DFT results

orthorhombic SiS$_{2}$, point defect Ge$_{Si}$, 1 in 16 by r2SCAN+rVV10 -> a-axis lattice constant 5.552 angstrom, cell parameter along the b axis 9.523 angstrom, c-axis lattice parameter 5.545 angstrom, mean dopant-site bond length (CN = 4) 2.216 angstrom, per-atom volume change ΔV/V$_{0}$ 0.454 %
tetragonal Hg$_{2}$SiTe$_{4}$ [I$\bar{4}$] by PBEsol -> theoretical maximum bandgap in the neighbourhood of the Fermi energy 0.518 eV, theoretical occupied-unoccupied gap 0.518 eV
half-Heusler TiFeTe, point defect Cl$_{Te}$, 1 in 16 by HSE06 (remark: doubtful) -> theoretical maximum bandgap in the neighbourhood of the Fermi energy 0.399 eV, theoretical occupied-unoccupied gap 0.399 eV
triclinic Fe$_{2}$NiP [P1], point defect Os$_{Fe}$ (next to 7 Fe, 3 Ni and 4 P), 1 in 16 by HSE06 -> DOS within ~0.4 eV of E$_{F}$ 0.316 states/eV per atom, spin polarization ratio near the Fermi energy -29.24 %, net spin magnetic moment per cell 41.32 Bohr magnetons, highest spin magnetic moment among all atomic sites 3.123 Bohr magnetons